Calculated properties

At the DFT-r2SCAN level, NiSc2As2 (P63/mmc) shows an ε″ (interband, 0.5 eV) of 8.8, an ε″ (interband, 0.75 eV) of 27, an ε″ (interband, 1 eV) of 30, an ε″ (interband, 1.25 eV) of 20, an ε″ (interband, 1.5 eV) of 15 and an ε″ (interband, 2 eV) of 12.

According to DFT-r2SCAN, Zr10GeSb6 (P-31m) has an ε″ (interband, 0.5 eV) of 69, an ε″ (interband, 0.75 eV) of 42, an ε″ (interband, 1 eV) of 37, an ε″ (interband, 1.25 eV) of 33, an ε″ (interband, 1.5 eV) of 26 and an ε″ (interband, 2 eV) of 18.

According to DFT-r2SCAN, La2PtZn3Al4 (P-4m2) has an ε″ (interband, 0.5 eV) of 64, an ε″ (interband, 0.75 eV) of 32, an ε″ (interband, 1 eV) of 25, an ε″ (interband, 1.25 eV) of 21, an ε″ (interband, 1.5 eV) of 25 and an ε″ (interband, 2 eV) of 23.

According to DFT-r2SCAN, Ru3Pa (Pm-3m) has an ε″ (interband, 0.5 eV) of 29, an ε″ (interband, 0.75 eV) of 75, an ε″ (interband, 1 eV) of 91, an ε″ (interband, 1.25 eV) of 69, an ε″ (interband, 1.5 eV) of 35 and an ε″ (interband, 2 eV) of 24.

According to r2SCAN+rVV10, Ba2IrGaN (P4/mmm) has an ε″ (interband, 0.5 eV) of 90, an ε″ (interband, 0.75 eV) of 45, an ε″ (interband, 1 eV) of 38, an ε″ (interband, 1.25 eV) of 25, an ε″ (interband, 1.5 eV) of 15 and an ε″ (interband, 2 eV) of 6.1.

According to DFT-r2SCAN, GaPtPdNi (F-43m) has an ε″ (interband, 3 eV) of 13 and an ε″ (interband, 5 eV) of 6.3.

At the DFT-r2SCAN level, Sc3ZrAs4 (Cmmm) shows an ε″ (interband, 0.5 eV) of 5.4, an ε″ (interband, 0.75 eV) of 6.1, an ε″ (interband, 1 eV) of 8.6, an ε″ (interband, 1.25 eV) of 8.5, an ε″ (interband, 1.5 eV) of 9.3 and an ε″ (interband, 2 eV) of 11.

At the DFT-r2SCAN level, CuRh2Hf (Fm-3m) shows an ε″ (interband, 3 eV) of 16 and an ε″ (interband, 5 eV) of 10.

At the DFT-r2SCAN level, Ag5PtPd2 (Immm) shows an ε″ (interband, 0.5 eV) of 63, an ε″ (interband, 0.75 eV) of 40, an ε″ (interband, 1 eV) of 29, an ε″ (interband, 1.25 eV) of 24, an ε″ (interband, 1.5 eV) of 19 and an ε″ (interband, 2 eV) of 14.

At the DFT-r2SCAN level, Mg5AgZn4 (P4/mmm) shows an ε″ (interband, 0.5 eV) of 102, an ε″ (interband, 0.75 eV) of 87, an ε″ (interband, 1 eV) of 75, an ε″ (interband, 1.25 eV) of 38, an ε″ (interband, 1.5 eV) of 26 and an ε″ (interband, 2 eV) of 9.5.

At the DFT-r2SCAN level, Ir3Co (P4/mmm) shows an ε″ (interband, 0.5 eV) of 146, an ε″ (interband, 0.75 eV) of 93, an ε″ (interband, 1 eV) of 80, an ε″ (interband, 1.25 eV) of 59, an ε″ (interband, 1.5 eV) of 48 and an ε″ (interband, 2 eV) of 36.

According to DFT-r2SCAN, Zr2PdN (Cmcm) has an ε″ (interband, 3 eV) of 10 and an ε″ (interband, 5 eV) of 8.5.

At the DFT-r2SCAN level, AuAg4Li4 (I4/mmm) shows an ε″ (interband, 3 eV) of 1.8 and an ε″ (interband, 5 eV) of 3.5.

According to DFT-r2SCAN, HfZrPdAg (P4mm) has an ε″ (interband, 3 eV) of 17 and an ε″ (interband, 5 eV) of 8.7.

At the r2SCAN+rVV10 level, La2C (R-3m) shows an ε″ (interband, 0.5 eV) of 51, an ε″ (interband, 0.75 eV) of 23, an ε″ (interband, 1 eV) of 10, an ε″ (interband, 1.25 eV) of 7.6, an ε″ (interband, 1.5 eV) of 7.0 and an ε″ (interband, 2 eV) of 21.

At the DFT-r2SCAN level, InSc2N (R-3m) shows an ε″ (interband, 0.5 eV) of 21, an ε″ (interband, 0.75 eV) of 25, an ε″ (interband, 1 eV) of 12, an ε″ (interband, 1.25 eV) of 12, an ε″ (interband, 1.5 eV) of 13 and an ε″ (interband, 2 eV) of 13.